β-BiKSe₂, holes in the valence band by r²SCAN with spin–orbit coupling (remark: The undoped crystal's own electrons and holes change the coefficient by 10 μV/K or more up to 10¹⁹ per cm³ at 900 K, and the second set's often at heavier doping and lower temperature too. Those values, of which some even have their sign reversed, hang on the gap, and on giving electrons and holes the same relaxation time. r2SCAN usually makes a gap too narrow. HSE06 gives these bands a gap of 1.17 eV) => thermopower S with 1e+18 carriers/cm³ at 900 K -11 μV K⁻¹, thermopower S with 1e+19 carriers/cm³ at 900 K 604 μV K⁻¹, thermopower S with 1e+20 carriers/cm³ at 900 K 440 μV K⁻¹, thermopower S with 1e+21 carriers/cm³ at 900 K 240 μV K⁻¹
KZn2(BO3)Br2 (space group R32), holes by r²SCAN with spin–orbit coupling => thermopower S with 1e+18 carriers/cm³ at 900 K 777 μV K⁻¹, thermopower S with 1e+19 carriers/cm³ at 900 K 578 μV K⁻¹, thermopower S with 1e+20 carriers/cm³ at 900 K 380 μV K⁻¹, thermopower S with 1e+21 carriers/cm³ at 900 K 183 μV K⁻¹
Li4TiO4 (space group Cmcm), holes by HSE06 with spin–orbit coupling => thermopower S with 1e+18 carriers/cm³ at 900 K 884 μV K⁻¹, thermopower S with 1e+19 carriers/cm³ at 900 K 685 μV K⁻¹, thermopower S with 1e+20 carriers/cm³ at 900 K 487 μV K⁻¹, thermopower S with 1e+21 carriers/cm³ at 900 K 290 μV K⁻¹
hexagonal dysprosium trihydroxide, holes in the valence band by r²SCAN with spin–orbit coupling => thermopower S with 1e+18 carriers/cm³ at 900 K 714 μV K⁻¹, thermopower S with 1e+19 carriers/cm³ at 900 K 516 μV K⁻¹, thermopower S with 1e+20 carriers/cm³ at 900 K 323 μV K⁻¹, thermopower S with 1e+21 carriers/cm³ at 900 K 157 μV K⁻¹